Simulation summary

Compound & System & Theory & Remark & ΔBE(Cl 2p3/2) vs. Cl bonded to Si in Si2Cl6(g) (adsorbate-free surface work function Φ added) [eV] \\
\hline
Ir(111) with a quarter monolayer of O adsorbed at fcc hollows in a (2×2) pattern & Cl atom (in Cl2Si; bonded to Si) of reacted Si2Cl6 (split into Cl2Si (on Ir and O), Cl3OSi (with O from the slab, on Ir) and Cl (on Ir)), coverage 0.98 × 10¹⁴ cm⁻² & PBEsol ΔSCF on r²SCAN+rVV10 geometries & not checked against measurements; other products may be lower & -1.91 \\